Calculated properties

low-density amorphous InGaZnO4 (5.53 g/cm³), Zn atom (neighbours O at 1.91, 1.92, 1.96 and 1.97 Å; nearest metal Ga at 2.83 Å), pristine, quenched model 1 / r²SCAN (remark: not checked against measurements; a learned potential made the glass) / initial-state Zn 1s binding-energy shift (relative to its element's mean in the defect-free film) -0.21 eV
amorphous Si3N4 with 4.3 NH2 and 4.3 NH per nm², carrying the product of N-H* + Ru(EtCp)(dmpd) → N-Ru(EtCp)* + Hdmpd, reaction Ru(EtCp)* + H2 → RuH(EtCp)* + H* (with that H on an atom that held the fragment), in-plane cell area 1.16 nm² / rev-vdW-DF2//r²SCAN+rVV10 (remark: not checked against measurements; a higher saddle may lie on the way; an unconfirmed saddle; its edge-sharing tetrahedra may be unusually reactive; one patch of a glass that a learned potential made; the precursor's own reaction is doubtful; the reference surface relaxed to a lower form; the slab has a lower form) / transition-state energy (relative to the separated reactants) 0.75 eV
H2O on unpassivated, bare Ru(10-10), molecularly adsorbed at 1.09 per nm² / r²SCAN+rVV10 / deformation energy of the surface 0.01 eV / deformation energy of the adsorbate 0.01 eV / interaction energy of the deformed adsorbate and surface -0.87 eV / nonlocal dispersion term of the adsorption energy -0.15 eV / zero-point energy change on adsorption 0.08 eV / highest harmonic wavenumber of the adsorbate 3794 cm-1
TiBr4/Si(100)-(2×1)-Cl (one Cl bonded to each dimer atom), molecularly adsorbed at 0.85 per nm² / r²SCAN+rVV10 / shortest nonbonded distance from adsorbate Ti to surface Cl 3.90 Å / largest change in Br-Ti bond length on adsorption 0.007 Å
decomposition of surface-bound Mo(cyclo-CCHCHCHCHCH)(C6H6) to adsorbed Mo(C6H6) and adsorbed cyclo-CCHCHCHCHCH on molybdenum (110) / harmonic transition-state theory on rev-vdW-DF2 (remark: this method missed its lab check on barriers; the barrier may be too low, as DFT didn't follow the whole path; the barrier may be far too high, as the path may not begin at the reactant's lowest pose) / log10 of the forward rate constant in s⁻¹ (200 °C) 1.5 / log10 of the forward rate constant in s⁻¹ (300 °C) 3.6 / log10 of the forward rate constant in s⁻¹ (400 °C) 5.1 / log10 of the backward rate constant in s⁻¹ (300 °C, per site at unit coverages) 6.6
gas-phase dissociative electron attachment e⁻ + OtBu → tBu + O⁻, parent molecule: tert-butoxyl radical / PBE0-D3(BJ)//ωB97X-D3(BJ) (remark: not checked against measurements) / thermochemical threshold energy at 0 K 2.49 eV
amorphous SiO2 with 4.1×10¹⁴ OH/cm², reaction O-H* + Ru(dmpd)2 → O-Ru(dmpd)* + Hdmpd (Ru(dmpd)2 = bis(2,4-dimethylpentadienyl)ruthenium) at a full inhibitor layer of bis(dimethylamino)dimethylsilane (bound by SiMe2(NMe2)2 + H* → SiC4H12N* + C2H7N; 2.1 per nm²), less one molecule per cell,, 1.45 nm² periodic slab, gas held at 10 Pa / transition-state theory on HSE06-D3(BJ)//r²SCAN+rVV10 (remark: not checked against measurements; one patch of a glass that a learned potential made; the reference layer relaxed to a lower form; the slab has a lower form; with estimated vibrations) / log10 of the net rate per site in s⁻¹, ignoring competing reactions (150 °C) -8.3 / log10 of the net rate per site in s⁻¹, ignoring competing reactions (250 °C) -7.0 / log10 of the net rate per site in s⁻¹, ignoring competing reactions (350 °C) -6.1
gas-phase dissociation BBr3(OMe2) → BBr2(OMe2) + Br / r²SCAN-D4//ωB97X-D3(BJ) (remark: not checked against measurements) / bond dissociation energy at 0 K 3.90 eV
the reaction Cu(acac)2* → Cu(CH3C(O)CHC(CH2)O)(acac)* + H* on Al-terminated θ-CuAl2(001) precovered with 5.5 CH3 per nm², 1.83 nm² cell, acac: acetylacetonate / harmonic transition-state theory on optB88-vdW//rev-vdW-DF2 (remark: the same calculation in rev-vdW-DF2 missed its lab check on clean surfaces' barriers; the surface itself rearranges; the layer rearranges into a higher form than its reference, and a lower one may exist; may be too fast, as any rise to the separated fragments isn't counted) / log10 of the reaction probability per collision from the gas (300 °C, if the layer doesn't block it) 0.0
o-HfO2 (space group Pca21), missing Hf atom complexed with a missing O atom (v_Hf–v_O), ground-state configuration in each charge state / r²SCAN (remark: not checked against measurements) / relaxation volume (charge -3, Fermi level at the valence band top) 6.9 Å³ / relaxation volume (charge -3, Fermi level at the conduction band bottom) 1.5 Å³
Ti at the fcc Cu Σ9 (221)[1-10] symmetric tilt GB, substitutional at a Cu site 0.5 Å from the GB plane, one solute per 0.77 nm² / r²SCAN (remark: this method missed its lab check) / segregation energy from a substitutional site in bulk Cu (negative if bound) 0.23 eV
thermal ALD of CoAl on Al/Co-terminated CoAl(110) from Co(iPr-dad)2, then Al(CH3CH(CH2)CH3)3, doses: 10 Pa for 2 s then 100 Pa for 10 s, with 5 s purges, iPr-dad: 1,4-diisopropyl-1,4-diazabutadiene / a mean-field microkinetic model on rev-vdW-DF2 (worse than guessing on published processes) (remark: this model missed its lab check; the model has no sink for the precursor's carbon, so any that stays limits growth; no growth of CoAl, with solid C favoured; that may be false, as this functional puts deposition too far uphill) / net Al growth per cycle (100 °C) 0.00 atoms/nm² / net Co growth per cycle (100 °C) 0.00 atoms/nm² / net Al growth per cycle (200 °C) 0.00 atoms/nm² / net Co growth per cycle (200 °C) 0.00 atoms/nm² / net Al growth per cycle (300 °C) 0.00 atoms/nm² / net Co growth per cycle (300 °C) 0.00 atoms/nm²
cubic CoSi2 (space group Fm-3m), fluorite structure, [111] tension at a constant hydrostatic pressure of 4 GPa, other stress components relaxed, stress and strain relative to the hydrostatic state / r²SCAN (remark: the structure may change to another form before the highest stress) / transverse strain (perpendicular to the load and to [1-10], at 9.4% tensile strain) -2.9 % / transverse strain (perpendicular to the load and to [1-10], at 10% tensile strain) -3.1 % / transverse strain (perpendicular to the load and to [1-10], at 12.5% tensile strain) -3.7 % / transverse strain (perpendicular to the load and to [1-10], at 15% tensile strain) -4.1 % / transverse strain (perpendicular to the load and to [1-10], at 17.5% tensile strain) -4.5 % / transverse strain (perpendicular to the load and to [1-10], at 20% tensile strain) -4.9 %
gaseous AlMe2(NEt2)⁺, doublet, cation of: (diethylamido)dimethylaluminium / ωB97X-D3(BJ) / Hirshfeld charge on the Al atom 0.61 e / Hirshfeld charge on each methyl ligand -0.10 e / Hirshfeld charge on the diethylamido ligand 0.60 e / Hirshfeld spin population on the Al atom 0.03 / Hirshfeld spin population on each methyl ligand 0.02 / Hirshfeld spin population on the diethylamido ligand 0.93
a free-standing (110) film of 2 cation layers cut from tetragonal (P42/nmc) ZrO2, indexed on a 3.6 × 3.6 × 5.2 Å cell, bare, held to its symmetry / HSE06 on r²SCAN+rVV10 geometries (remark: not checked against measurements; keeps its phase only while its symmetry is held; the k-mesh can miss a band edge) / electron affinity (from the bulk band edge, mean of both faces) 2.53 eV
amorphous mixed oxide of indium, gallium and zinc in the atomic proportions 3:1:2, In atom (bonded to 5 O at 2.08 to 2.23 Å) (the higher in coupling of 2 such), pristine, quenched model 1 / r²SCAN (remark: such values missed their lab check, which had only other elements; a learned potential made the glass) / quadrupole coupling C_Q of ¹¹⁵In 254 MHz / field-gradient asymmetry η 0.64